DFT results

| Crystal | Symmetry | Case | Theory | Remark | Result |
|---|---|---|---|---|---|
| zinc blende AlAs | F-43m, No. 216 | substitutional hydrogen impurity at the arsenic site (HAs) | r²SCAN | - | H–Al nearest-neighbour bond length for charge -2 1.62 Å; displacement of H from the lattice site in charge state -2 1.10 Å |
| α-Al2O3 | R-3c | H on O's site | DD-RSH-CAM | this charge state isn't settled | H–Al nearest-neighbour bond length for charge -2 1.60 Å; displacement of H from the lattice site in charge state -2 1.21 Å; H–Al nearest-neighbour bond length for charge -3 1.65 Å; displacement of H from the lattice site in charge state -3 1.23 Å |